DFT results

Formula, Symmetry, Case, Theory, Remark, Result
La2CoNiN, P4/mmm, "neutral H interstitial, 30-atom cell", r2SCAN+rVV10, "doubtful: the cells may differ in a second way, such as a distortion that only some of them made, so their differences needn't come from the stated change", density of states N(E) averaged over approximately EF ± 0.4 eV 0.621 states/eV per atom
AlIn2N3, "I-4m2, No. 119", "(100) face, t_film = 10.1 Å", DFT (LDA), doubtful: it includes the strain energy of another functional's geometry, specific surface energy 1.82 J/m2
Ag2Al4Ga, "R-3m, No. 166", -, DFT-r2SCAN, -, formation energy 0.00 eV/atom
CaGaGeRh2, "P4/nmm, No. 129", "(100) face, t_film = 6.2 Å", vdW-DF, doubtful: it includes the strain energy of another functional's geometry, specific surface energy 1.15 J/m2
tetragonal barium iron arsenide, "I4/mmm, No. 139", -, DFT-PBEsol, -, density of states N(E) averaged over approximately EF ± 0.4 eV 0.819 states/eV per atom
BiI2O2Y, "P4mm, No. 99", "isolated sheet, thickness of 3 layers", HSE06+D3, -, calculated bandgap 1.90 eV
alpha-Ti, P63/mmc, "(10-11) surface, 11.0 Å film", HISS, -, density of states N(E) averaged over approximately EF ± 0.2 eV 0.591 states/eV per atom
Ga2LaPd2Sc, "P-3m1, No. 164", "(10-10) face, t_film = 11.5 Å", DFT-HSE06, doubtful: it includes the strain energy of another functional's geometry, specific surface energy 1.52 J/m2
MgPt2Ti2, "P4/mbm, No. 127", "(100) face, t_film = 7.5 Å", optB88-vdW, -, density of states N(E) averaged over approximately EF ± 0.2 eV 1.180 states/eV per atom
Sr3V2O8, R-3m, "Sc substituting for Sr (6-fold site), 1 in 12", DFT-HSE06, doubtful: it includes the strain energy of another functional's geometry, substitution energy E_sub 1.91 eV
Ba4BiP, "P4/mmm, No. 123", -, WC, -, density of states N(E) averaged over approximately EF ± 0.4 eV 1.032 states/eV per atom
CuNiSrZn, "R3m, No. 160", "Li_Zn center, 1-in-8 replacement", DFT-r2SCAN, -, a-axis lattice constant 4.190 angstrom; c lattice constant 15.71 angstrom; average distance from the dopant site to its 6 nearest neighbors 2.453 angstrom; relative change in volume per atom 0.192 %
MoPd3Pt3, -, "(0001) thin film, ≈9-Å-thick layer with the outermost Pd substituted by Au, indices in the ordered crystal's lattice basis", DFT-r2SCAN, -, E_vac − EF 5.28 eV
Ga5RuY, "P4/mmm, No. 123", "neutral He_i center, 28-atom cell, chemical potentials of the pure elements", DFT-PBEsol, -, formation enthalpy 1.05 eV
CN2Ta2W, "P1, No. 1", "O_N center (site 2 of 2), 1-in-12 replacement", DFT-r2SCAN, -, a-axis lattice constant 2.892 angstrom; b-axis lattice constant 5.158 angstrom; c lattice constant 5.224 angstrom; average distance from the dopant site to its 5 nearest neighbors 2.176 angstrom; relative change in volume per atom 0.195 %
GeSY, "P4/nmm, No. 129", -, DFT-HSE06, -, density of states N(E) averaged over approximately EF ± 0.2 eV 0.281 states/eV per atom
rock salt cadmium monosulfide, "Fm-3m, No. 225", "Sn_S center, 1-in-16 replacement", DFT-PBEsol, "doubtful: the moment doesn't fit the electron count, so bands are partly filled on this k-mesh", cell spin magnetic moment 1.879 Bohr magnetons; maximum local spin moment 0.358 Bohr magnetons
Al3As3GaSb, "Amm2, No. 38", "In_Ga center, 25% In-doped", DFT (LDA), -, calculated energy gap between occupied and unoccupied states 0.136 eV
Ir6NbV, "P-6m2, No. 187", -, r2SCAN+SOC, -, density of states N(E) averaged over approximately EF ± 0.4 eV 0.436 states/eV per atom; mixing energy relative to VIr3 and NbIr3 in the P63/mmc structure 20.66 meV atom⁻¹
monoclinic zinc tungsten oxide, -, "Sn_Zn center, 1-in-4 replacement", MS0, doubtful: it includes the strain energy of another functional's geometry, substitution energy E_sub 1.53 eV
Fe2Co2Al, R-3m, -, MACE-MPA-0 (machine-learned potential), without LO-TO splitting, top zone-centre optical mode 340 cm^-1
AgAl6NiTi4, "Imm2, No. 44", "neutral Ni_Al center (site 4 of 6), periodic cell with 24 atoms", HISS, -, density of states N(E) averaged over approximately EF ± 0.4 eV 0.477 states/eV per atom
Ca2Mg3Ga, R-3m, -, DFT-r2SCAN, -, formation energy -0.22 eV/atom
In2Al, Fddd, -, DFT-r2SCAN, -, formation energy 0.09 eV/atom